Computed values

We ran PBEsol on tetragonal Al₂Au₂Pr [P4/nmm, No. 129] (+0.75% biaxial strain in the (110) plane) (remark: doubtful: the run may have ended in a false, metastable or unconverged electronic or spin state) and found that its density of electronic states g(E) within roughly 0.2 eV on either side of the Fermi level is 2.192 states/eV per atom, its spin polarization near E_F is 75.39 %, its highest spin moment of any atom is 2.026 μB and its strain energy E_s is 3.055 meV atom⁻¹. We ran PBEsol on rhombohedral Al₂C₃Zr₅ [R-3m, No. 166] (+3% uniaxial strain along [11-20]) and found that its density of electronic states g(E) within roughly 0.2 eV on either side of the Fermi level is 0.303 states/eV per atom, its strain energy E_s is 11.73 meV atom⁻¹ and its longitudinal stress in uniaxial tension (+) or compression (−) is 7.608 GPa. We ran PBEsol on tetragonal Bi₂Se [I4₁/amd, No. 141] (remark: doubtful) and found that its density of electronic states g(E) within roughly 0.2 eV on either side of the Fermi level is 0.430 states/eV per atom. When rhombohedral CuZn [R-3m, No. 166] is calculated with SCAN, the density of electronic states g(E) within roughly 0.2 eV on either side of the Fermi level is 0.262 states/eV per atom and the mean magnitude of the group velocity on the Fermi surface is 12.02 10⁵ m/s. When B2 ScCd [Pm-3m] is calculated with r²SCAN, the density of electronic states g(E) within roughly 0.2 eV on either side of the Fermi level is 0.835 states/eV per atom, the mean magnitude of the group velocity on the Fermi surface is 4.156 10⁵ m/s, the VRH shear modulus G is 37.03 GPa, the E_VRH is 95.03 GPa, the second-order elastic constant C11 is 95.05 GPa and the second-order elastic constant C12 is 62.08 GPa. We ran PBE on TiTa3NbC5 [R3m] and found that its density of electronic states g(E) within roughly 0.2 eV on either side of the Fermi level is 0.308 states/eV per atom. We ran PBEsol on PtNiGe [Amm2] and found that its density of electronic states g(E) within roughly 0.2 eV on either side of the Fermi level is 0.268 states/eV per atom. We ran LDA on φ-AgIn₂ [I4/mcm, No. 140] (+3.6% biaxial strain in the (100) plane) and found that its density of electronic states g(E) within roughly 0.2 eV on either side of the Fermi level is 0.372 states/eV per atom. We ran SCAN on trigonal CGeSn₂ [P3m1, No. 156] (remark: doubtful) and found that its density of electronic states g(E) within roughly 0.2 eV on either side of the Fermi level is 0.113 states/eV per atom. When tetragonal SbTeTh [P4/nmm, No. 129] is calculated with AM05, the density of electronic states g(E) within roughly 0.2 eV on either side of the Fermi level is 0.490 states/eV per atom. We ran PBE+D3(BJ) on hexagonal S₄VW [P-6m2, No. 187] (at 1 GPa) and found that its density of electronic states g(E) within roughly 0.2 eV on either side of the Fermi level is 0.310 states/eV per atom, its spin polarization near E_F is -37.99 % and its highest spin moment of any atom is 0.662 μB. When rhombohedral Hf₂N₅V₃ [R-3m, No. 166] is calculated with LAK, the density of electronic states g(E) within roughly 0.2 eV on either side of the Fermi level is 0.641 states/eV per atom. When tetragonal Pb₂Pd [I4/mmm, No. 139] is calculated with vdW-DF-C09, the density of electronic states g(E) within roughly 0.2 eV on either side of the Fermi level is 0.594 states/eV per atom, the mean magnitude of the group velocity on the Fermi surface is 8.001 10⁵ m/s, the VRH shear modulus G is 12.87 GPa, the E_VRH is 36.10 GPa, the second-order elastic constant C11 is 92.69 GPa and the second-order elastic constant C12 is 53.98 GPa. When trigonal Fe₂Ni [P-3m1, No. 164] (-3.6% biaxial strain in the (0001) plane) is calculated with WC, the density of electronic states g(E) within roughly 0.2 eV on either side of the Fermi level is 1.319 states/eV per atom, the mean magnitude of the group velocity on the Fermi surface is 2.698 10⁵ m/s, the spin polarization near E_F is -39.74 % and the highest spin moment of any atom is 2.400 μB. We ran r²SCAN on monoclinic C₄HfMoTi₂ [P2/m, No. 10] and found that its density of electronic states g(E) within roughly 0.2 eV on either side of the Fermi level is 0.365 states/eV per atom. We ran PBE on WMo2 [Fmmm] (+0.75% biaxial strain in the (001) plane) and found that its density of electronic states g(E) within roughly 0.2 eV on either side of the Fermi level is 0.554 states/eV per atom, its mean magnitude of the group velocity on the Fermi surface is 7.424 10⁵ m/s, its strain energy E_s is 2.343 meV atom⁻¹ and its half-trace of the in-plane stress tensor (compression negative) is 3.326 GPa.